Calculated properties

compound  symmetry  functional  remark  result
Sc2Co3Ga  No. 194  PET-OMat-S (machine-learned potential)  doubtful: it relaxed to a cell whose proportions differ from the given one's by over 8%; without LO-TO splitting  top zone-centre optical mode 292 cm^-1
YCuAl  P31m  r2SCAN+SOC  -  near-Fermi-level density of states (DOS, window half-width ≈ 0.4 eV) 0.534 states/eV per atom